With PET-OMat-S (machine-learned potential), we obtain for AlAsB2Sb2 (P3m1) a lowest zone-center optical phonon frequency (negative if imaginary) of 74.86 cm^-1.